DFT results

When an ordered monolayer of the amine C6H7N (R-NH2 → RNH2*, R = phenyl) on unmodified gold (111) (3.92 molecules per nm², 2 per cell) is calculated with rev-vdW-DF2 (remark: without the herringbone reconstruction; not every molecule is bonded to the surface), the mean number of bonds to the surface is 0.5 per molecule and the bond length from the molecule's N to the surface's Au is 2.44 Å.

When an ordered monolayer of the phosphonic acid C10H6F17O3P (R-PO(OH)2 → RPO3H* + ½ H2, R = 1H,1H,2H,2H-perfluorodecyl) on unmodified tantalum (110) (3.26 molecules per nm², 1 per cell) is calculated with rev-vdW-DF2, the mean number of bonds to the surface is 4 per molecule.

We ran rev-vdW-DF2 on an ordered monolayer of the aminosilane C10H17NSi (O-H* + R-SiMe2(NMe2) → O-SiMe2R* + HNMe2, R = phenyl) on hydroxylated wurtzite ZnO(0001), with 5.6 bridging OH per nm² (2.22 molecules per nm², 2 per cell) (remark: the polar slab has an unscreened field) and found that its mean number of bonds to the surface is 1 per molecule and its mean bond length from the molecule's Si to the surface's O is 1.65 Å.

When an ordered monolayer of the carboxylic acid C13H10O2 (R-COOH → RCOO* + H*, R = biphenyl-4-yl, H* on a surface anion) on HfO2(001) (monoclinic, clean surface) (2.53 molecules per nm², 2 per cell) is calculated with rev-vdW-DF2 (remark: includes a rearrangement of the surface), the mean number of bonds to the surface is 2 per molecule and the mean bond length from the molecule's O to the surface's Hf is 2.17 Å.

We ran rev-vdW-DF2 on an ordered monolayer of the phosphonic acid C2H7O3P (R-PO(OH)2 → RPO3H* + ½ H2, R = ethyl) on unmodified aluminum (111) (4.84 molecules per nm², 1 per cell) and found that its mean number of bonds to the surface is 2 per molecule and its mean bond length from the molecule's O to the surface's Al is 1.96 Å.

We ran rev-vdW-DF2 on an ordered monolayer of the carboxylic acid C8H8O2 (R-COOH → RCOO* + ½ H2, R = benzyl) on unmodified ruthenium (0001) (3.97 molecules per nm², 2 per cell) and found that its mean number of bonds to the surface is 2 per molecule and its mean bond length from the molecule's O to the surface's Ru is 2.08 Å.

We ran rev-vdW-DF2 on an ordered monolayer of the thiol C6H6S (R-SH → RS* + ½ H2, R = phenyl) on bare RuAl(110) (3.99 molecules per nm², 2 per cell) (remark: r2SCAN+rVV10's magnetism here may be an artefact; a ring has leant over, and binds through its carbons) and found that its mean number of bonds to the surface is 6.5 per molecule, its mean bond length from the molecule's C to the surface's Ru is 2.26 Å, its bond length from the molecule's C to the surface's Al is 2.24 Å, its mean bond length from the molecule's S to the surface's Ru is 2.33 Å and its mean bond length from the molecule's S to the surface's Al is 2.45 Å.

When an ordered monolayer of the thiol C6H6S (R-SH → RS* + ½ H2, R = phenyl) on bare WC(0001), ending in W (4.55 molecules per nm², 2 per cell) is calculated with rev-vdW-DF2, the mean number of bonds to the surface is 3 per molecule and the mean bond length from the molecule's S to the surface's W is 2.44 Å.